compound; system; functional; remark; shortest edge of the pseudocubic cell [Å]; middle edge of the pseudocubic cell [Å]; longest edge of the pseudocubic cell [Å]
vacancy-compensated Cd-doped HfO2 (monoclinic, P21/c) with 6.25% Cd on cation sites and 3.12% vacancies on O sites; stress-free, one quasi-random Hf30Cd2O62 cell; r2SCAN+rVV10; not checked against measurements; 5.117; 5.161; 5.296
tetragonal (P42/nmc) ZrO2 with Fe on 12.5% of the cation sites and compensating vacancies on 3.12% of the O sites; stress-free, one quasi-random Zr28Fe4O62 cell; DFT-r2SCAN; "not checked against measurements; the tetragonal cell is distorted, and is tetragonal only on average"; 5.080; 5.117; 5.166
Ge-doped antipolar orthorhombic Pbca ZrO2 with 6.25% of the cation sites occupied by Ge; clamped to the polar phase's (001) plane at -2% biaxial strain, in its own lowest orientation, one quasi-random Zr30Ge2O64 cell; r2SCAN+rVV10; not checked against measurements; 4.941; 5.113; 5.190
HfO2 + 6.25 at.% In + 6.25 at.% Ta (cation basis), orthorhombic Pbca, antipolar; stress-free, one quasi-random Hf28In2Ta2O64 cell; DFT-PBEsol; not checked against measurements; 4.989; 5.047; 5.215